First-principles data

Task: estimate the rev-vdW-DF2//r2SCAN+rVV10 result for the reaction Mg(Me2amd)2* → Mg vacancy + Mg(Me2amd)2(g) (Me2amd = N,N'-dimethylacetamidinate) at a top Mg atom (originally bonded to 5 F) on MgF2 (110) (1.58 nm² slab cell) (remark: not checked against measurements; a state may be metastable; crowded by its periodic images).
Answer: desorption energy of the etch product 3.38 eV

Task: estimate the r2SCAN+rVV10 result for the reaction Co(acac)* + F* → Co vacancy + CoF(acac)(g) at a top Co atom (originally bonded to 5 F) on CoF2 (110) (1.25 nm² slab cell) (remark: not checked against measurements).
Answer: desorption energy of the etch product 4.27 eV

Q: What does HSE06-D3(BJ)//r2SCAN+rVV10 give for the reaction Sn(PEt3)2* + 4 F* → Sn vacancy + SnF4(PEt3)2(g) at a top Sn atom (originally bonded to 6 F) on SnF4 (001) (1.65 nm² slab cell) (remark: not checked against measurements; a state may be metastable)?
A: The desorption energy of the etch product is 3.53 eV.

Task: estimate the r2SCAN+rVV10 result for the reaction Sn(NH3)2* + 4 F* → Sn vacancy + SnF4(NH3)2(g) at a top Sn atom (originally bonded to 5 O and 1 F) on fluorinated (110)-oriented rutile SnO2 with a surface fluorine concentration of 9.3 atoms nm⁻² (1.29 nm² slab cell) (remark: not checked against measurements; a state may be metastable; sensitive to the slab's thickness).
Answer: desorption energy of the etch product 3.99 eV

Task: estimate the ωB97M-V//r2SCAN+rVV10 result for the reaction Al(CH3)* + 2 F* → Al vacancy + AlF2(CH3)(g) at a top Al atom (originally bonded to 3 F and 3 O) on fluorinated α-Al2O3(0001), with 10.2 F per nm² (in a rebuilt form of the surface, 1.37 nm² cell) (remark: not checked against measurements; a state may be metastable; the surface has many rebuilt forms, and lower ones may exist).
Answer: desorption energy of the etch product 4.40 eV

Task: estimate the HSE06-D3(BJ)//r2SCAN+rVV10 result for the reaction NiH* + Cl* → NiHCl(g) at the added Ni atom (originally bonded to 4 Cl) on NiCl2(10-14) with a single extra NiCl2 formula unit (1.44 nm² slab cell) (remark: not checked against measurements; another spin state is close in energy; its electronic state is in doubt).
Answer: desorption energy of the etch product 1.44 eV

Task: estimate the r2SCAN+rVV10 result for the reaction Ni(PF3)4* → Ni(PF3)4(g) at the added Ni atom (originally bonded to 3 Ni) on adatom-bearing Ni(111) (1.30 nm² slab cell) (remark: not checked against measurements; a state may be metastable).
Answer: desorption energy of the etch product 0.71 eV

Task: estimate the r2SCAN+rVV10 result for the reaction Zr(CH3COO)3* + F* → Zr vacancy + ZrF(CH3COO)3(g) at a top Zr atom (originally bonded to 6 F) on beta-ZrF4 (100) (1.54 nm² slab cell) (remark: not checked against measurements).
Answer: desorption energy of the etch product 5.10 eV